Simulation summary

Q: What does transition-state theory on r²SCAN+rVV10 (no better than guessing on published processes) give for the initial uptake of (cyclopentadienyl)tris(dimethylamido)hafnium after the inhibitor (dimethylamino)trimethylsilane (100 Pa; a full layer wherever it stays) on clean Cu(111) vs. amorphous HfO2 with 6.7 OH/nm² (10 Pa precursor partial pressure) (remark: this method missed its lab check on sticking probabilities; first steps on ideal surfaces, not a film's selectivity; one patch of a glass that a learned potential made; this approach missed its lab check on selectivity; uptake on Cu(111) may be too high; uptake on HfO2 is rough)?
A: The log10 of the uptake selectivity for Cu(111) over HfO2 (ratio of rates) at 150 °C is 26.0 and the log10 of the uptake selectivity for Cu(111) over HfO2 (ratio of rates) at 250 °C is 23.0.